Calculated properties

With B2GP-PLYP-D3(BJ)//ωB97X-D3(BJ), we obtain for the P⁺ + I⁻ ion-pair channel in gas-phase electron–PI collisions (remark: not checked against measurements) a 0 K thermochemical threshold energy of 9.55 eV.

With PBE0-D3(BJ)//ωB97X-D3(BJ), we obtain for the gas-phase dissociative electron attachment e⁻ + W(O)H → WO + H⁻ (remark: not checked against measurements; a ground state's spin is unsure) a 0 K thermochemical threshold energy of 2.28 eV.

With B2GP-PLYP-D3(BJ)//ωB97X-D3(BJ), we obtain for the gas-phase dissociative electron attachment e⁻ + RhFCl2 → RhCl2 + F⁻ (remark: not checked against measurements) a 0 K thermochemical threshold energy of -0.44 eV.

Calculations on the gas-phase ion-pair formation e⁻ + Si(OH)2(OMe)2 → Si(OH)(OMe)2⁺ + OH⁻ + e⁻ with B2GP-PLYP-D3(BJ)//ωB97X-D3(BJ) (remark: not checked against measurements) yield a 0 K thermochemical threshold energy of 10.28 eV.

With CCSD(T)//ωB97X-D3(BJ), we obtain for the gas-phase dissociative ionization e⁻ + S2F2 → SSF + F⁺ + 2 e⁻ (parent molecule: disulfur difluoride) (remark: not checked against measurements) a 0 K thermochemical threshold energy of 20.43 eV.

Calculations on the gas-phase dissociative ionization e⁻ + n-C3F7OCF=CF2 → CF2OCFCF2⁺ + C2F5 + 2 e⁻ (parent molecule: perfluoro(propyl vinyl ether)) with PBE0-D3(BJ)//ωB97X-D3(BJ) yield a 0 K thermochemical threshold energy of 11.56 eV.

Calculations on the process PH₂(SiH₃)(g) + e⁻ → PH(SiH₃)⁺(g, rearranged) + H(g) + 2e⁻ with CCSD(T)//ωB97X-D3(BJ) (remark: not checked against measurements) yield a 0 K thermochemical threshold energy of 11.18 eV.

Calculations on the gas-phase dissociative electron attachment e⁻ + InEt2Cl → InEtCl⁻ + C2H5 with r2SCAN-D4//ωB97X-D3(BJ) (remark: not checked against measurements) yield a 0 K thermochemical threshold energy of 0.17 eV.

Calculations on the gas-phase ion-pair formation e⁻ + Si(NEtMe)(OMe)2 → Si(OMe)2⁺ + NEtMe⁻ + e⁻ with ωB97M-V//ωB97X-D3(BJ) (remark: not checked against measurements) yield a 0 K thermochemical threshold energy of 9.78 eV.

Calculations on the gas-phase dissociative ionization e⁻ + AlH(OSiH3) → Al(OSiH3)⁺ + H + 2 e⁻ with PBE0-D3(BJ)//ωB97X-D3(BJ) (remark: not checked against measurements) yield a 0 K thermochemical threshold energy of 10.29 eV.

Calculations on electron-impact dissociative attachment of OsO₄ gas forming OsO₃ and O⁻ with B2GP-PLYP-D3(BJ)//ωB97X-D3(BJ) (remark: not checked against measurements) yield a 0 K thermochemical threshold energy of 3.43 eV.

With PBE0-D3(BJ)//ωB97X-D3(BJ), we obtain for the gas-phase dissociative ionization e⁻ + AlCl3(NCMe) → AlCl3 + MeCN⁺ + 2 e⁻ (NCMe: acetonitrile) (remark: not checked against measurements) a 0 K thermochemical threshold energy of 13.04 eV.